the elementary step HI_ad → H_ad + I_ad on the Rh(111) surface in the presence of 3.0 coadsorbed CH₂CHCH₂ per nm² (slab cell with a surface area of 1.01 nm²) was studied in harmonic transition-state theory on RPBE//rev-vdW-DF2 (remark: any barrier to entering the layer is left out; the saddle is mainly another motion than the bond's breaking), where its log10(s_r) at 300 °C, with s_r the reactive sticking coefficient without blocking by the layer equals -4.4.
Within harmonic transition-state theory on rev-vdW-DF2, the surface reaction CH₃OH(ads) → CH₃O(ads) + H(ads) on Cp-covered Ru(0001) (1.9 Cp nm⁻²) (slab cell with a surface area of 1.59 nm²) (remark: this method missed its lab check on clean surfaces' barriers; any barrier to entering the layer is left out) is found to have a log10(s_r) at 300 °C, with s_r the reactive sticking coefficient without blocking by the layer of -1.4.